Crystal; Space group; Method; Average Bader charge of Pd [e]; Average Bader charge of B [e]; Average Bader charge of F [e]
Pd(BF4)F; P4/n; r2SCAN meta-GGA; 1.41; 2.52; -0.79